Calculated properties

formula & system & theory & remark & exit angle of the reflected Ar (from the normal) [degrees] & scattering angle of the reflected Ar (from its incident direction) [degrees] \\
\hline
aminated monoclinic HfO2(001), with 3.8 bridging NH2 and 3.8 bridging OH per nm², after adding 3.8 HF per nm² & one impact of a neutral 50 eV Ar atom, incident along the normal, on a line that passes 0.12 Å from F 0.3 Å above the top and 1.94 Å from Hf 0.8 Å below the top, slab at 0 K & r2SCAN molecular dynamics & not checked against measurements; one trajectory, not a mean & 3 & 177 \\
a-SiO₂ bearing 4.1 Si–CH₃ groups per nm² & one impact of a neutral 15 eV Ar atom, incident along the normal, aimed at a point 0.1 Å from the highest Si atom, on a line that passes 1.28 Å from H 1.7 Å above the top and 1.40 Å from C 0.8 Å above the top, slab at 0 K & r2SCAN molecular dynamics & not checked against measurements; one trajectory, not a mean; a learned potential made the glass & 35 & 145 \\
adsorbate-free amorphous Al₂O₃ & one impact of a neutral 35 eV Ar atom, incident along the normal, aimed at a point 0.1 Å from the highest atom, which is O, on a line that passes 0.10 Å from O at the top and 1.49 Å from Al 0.5 Å below the top, slab at 0 K & r2SCAN molecular dynamics & not checked against measurements; one trajectory, not a mean; a learned potential made the glass & 30 & 150 \\